DFT results

Q: What does SCC-DFTB+LJ (tight binding) give for a neutral single vacancy in rhombohedral graphite (C) [R$\bar{3}$m, no. 166] (cell size N$_{atoms}$ = 32) (remark: doubtful: the moment doesn't fit the electron count, so bands are partly filled on this k-mesh)?
A: The net spin magnetisation per cell is 1.145 μ_B and the max. atomic spin moment m$_{s}$ is 0.264 μ_B.

Task: estimate the r2SCAN result for Ru substituting for Ta (6-fold site) in MgTiTa$_{2}$O$_{8}$ [P2, no. 3] (site fraction 1/4).
Answer: net spin magnetisation per cell 3 μ_B and max. atomic spin moment m$_{s}$ 1.497 μ_B

Task: estimate the PW91+U result for P substituting for S (site 3 of 8) in CdZn7S8 [P3m1] (12.5% P) (remark: doubtful).
Answer: net spin magnetisation per cell 0.094 μ_B and max. atomic spin moment m$_{s}$ 0.036 μ_B

Q: What does r²SCAN+rVV10 give for a neutral missing Be atom in quartz-type BeF$_{2}$ [P3$_{1}$21, no. 152] (cell size N$_{atoms}$ = 27)?
A: The net spin magnetisation per cell is 2 μ_B and the max. atomic spin moment m$_{s}$ is 0.440 μ_B.

Task: estimate the PBE result for In substituting for Si in SiC [I$\bar{4}$m2, no. 119] ((001)-oriented, in-plane biaxial strain of -1.2%, 1 of 16 sites doped) (remark: doubtful).
Answer: net spin magnetisation per cell 0.420 μ_B and max. atomic spin moment m$_{s}$ 0.030 μ_B

Task: estimate the HSE06 result for I substituting for Se (site 5 of 5) in ordered Cd$_{0.2}$Zn$_{0.8}$Se [Cm, no. 8] (site fraction 1/15) (remark: doubtful).
Answer: net spin magnetisation per cell 0.496 μ_B and max. atomic spin moment m$_{s}$ 0.032 μ_B

Task: estimate the LDA result for P substituting for O in AlOCl [Pmmn] (1 in 8).
Answer: net spin magnetisation per cell 1 μ_B and max. atomic spin moment m$_{s}$ 0.562 μ_B

Q: What does PBEsol give for a neutral Ga-on-P antisite (site 2 of 5) in Ga4Al2P5As [Pmm2] (48-atom cell) (remark: doubtful: the moment doesn't fit the electron count, so bands are partly filled on this k-mesh)?
A: The net spin magnetisation per cell is 0.751 μ_B and the max. atomic spin moment m$_{s}$ is 0.072 μ_B.

Task: estimate the r2SCAN result for Bi substituting for Ti in ordered Zr$_{0.5}$Ti$_{0.5}$S$_{2}$ [Pmmn, no. 59] (site fraction 1/4) (remark: doubtful: it relaxed to a cell whose proportions differ from the given one's by over 8%).
Answer: net spin magnetisation per cell 0.457 μ_B and max. atomic spin moment m$_{s}$ 0.063 μ_B

Task: estimate the r2SCAN result for Ta substituting for W in a sheet of ordered W$_{0.5}$Mo$_{0.5}$S$_{1.5}$Te$_{0.5}$ (doped with 25% tantalum) (remark: doubtful: the moment doesn't fit the electron count, so bands are partly filled on this k-mesh).
Answer: net spin magnetisation per cell 0.778 μ_B and max. atomic spin moment m$_{s}$ 0.155 μ_B

Q: What does PBE give for Bi substituting for Hf in ordered Hf$_{0.5}$Zr$_{0.5}$SiO$_{4}$ [I$\bar{4}$m2, no. 119] (site fraction 1/4)?
A: The net spin magnetisation per cell is 1 μ_B and the max. atomic spin moment m$_{s}$ is 0.143 μ_B.

Task: estimate the RPBE result for In substituting for Ge in ordered Sn$_{0.5}$Ge$_{0.5}$S$_{2}$ [I$\bar{4}$, no. 82] (site fraction 1/5).
Answer: net spin magnetisation per cell 0.969 μ_B and max. atomic spin moment m$_{s}$ 0.129 μ_B

Q: What does PBE give for a neutral missing Al atom (site 3 of 3) in YGa$_{2}$Al$_{3}$N$_{6}$ [Cm, no. 8] (cell size N$_{atoms}$ = 36)?
A: The net spin magnetisation per cell is 2.999 μ_B and the max. atomic spin moment m$_{s}$ is 0.462 μ_B.

Task: estimate the PBE+D3(BJ) result for a neutral Al vacancy (site 2 of 3) in InAl5Sb6 [C222] (24-atom cell) (remark: doubtful).
Answer: net spin magnetisation per cell 0.000 μ_B and max. atomic spin moment m$_{s}$ 0.000 μ_B

Task: estimate the HSE06 result for Ge substituting for Ga in Al2GaNP2 [P3m1] (1 in 4) (remark: doubtful).
Answer: net spin magnetisation per cell 0.500 μ_B and max. atomic spin moment m$_{s}$ 0.085 μ_B

Q: What does PBEsol+U give for Ru substituting for Fe in Bi2FeAlO6 [R3] (1 in 4) (remark: not the ground state)?
A: The net spin magnetisation per cell is 16 μ_B and the max. atomic spin moment m$_{s}$ is 4.125 μ_B.

Task: estimate the r²SCAN+D3(BJ)-ATM result for N substituting for S (3-fold site) in Sr$_{2}$MgB$_{2}$S$_{6}$ [C2/m, no. 12] (site fraction 1/18).
Answer: net spin magnetisation per cell 1 μ_B and max. atomic spin moment m$_{s}$ 0.374 μ_B

Q: What does PBE give for Sc substituting for Sr (site 1 of 2) in ordered Ba$_{0.25}$Sr$_{0.75}$F$_{2}$ [C2/m, no. 12] (doped with 16.7% scandium)?
A: The net spin magnetisation per cell is 0.926 μ_B and the max. atomic spin moment m$_{s}$ is 0.541 μ_B.

Task: estimate the PBE0 result for a neutral P antisite on the In site (next to 1 P and 3 Sb) in ordered InP$_{0.5}$Sb$_{0.5}$ [P3m1, no. 156] (cell size N$_{atoms}$ = 36).
Answer: net spin magnetisation per cell 2 μ_B and max. atomic spin moment m$_{s}$ 0.102 μ_B

Task: estimate the PBEsol result for Ge substituting for Al in ordered Rb$_{0.5}$K$_{0.5}$AlF$_{4}$ [Cmmm, no. 65] (site fraction 1/4).
Answer: net spin magnetisation per cell 1 μ_B and max. atomic spin moment m$_{s}$ 0.223 μ_B

Q: What does PBEsol give for a neutral missing P atom in α-Sr$_{3}$P$_{2}$O$_{8}$ [R$\bar{3}$m, no. 166] (cell size N$_{atoms}$ = 52)?
A: The net spin magnetisation per cell is 1 μ_B and the max. atomic spin moment m$_{s}$ is 0.215 μ_B.

Q: What does PBE+D3 give for N substituting for O (site 3 of 8) in ordered Sn$_{0.5}$Si$_{0.5}$O$_{2}$ [P2$_{1}$, no. 4] (site fraction 1/16) (remark: doubtful)?
A: The net spin magnetisation per cell is 1 μ_B.

Q: What does r2SCAN give for a neutral Sb interstitial in GaAl$_{5}$Sb$_{6}$ [P3m1, no. 156] (cell size N$_{atoms}$ = 36) (remark: doubtful: the moment doesn't fit the electron count, so bands are partly filled on this k-mesh)?
A: The net spin magnetisation per cell is 0.556 μ_B and the max. atomic spin moment m$_{s}$ is 0.095 μ_B.

Task: estimate the BLYP result for F substituting for O (site 4 of 4) in CuGaW2O8 [P2] (1 in 16).
Answer: net spin magnetisation per cell 0.969 μ_B and max. atomic spin moment m$_{s}$ 0.521 μ_B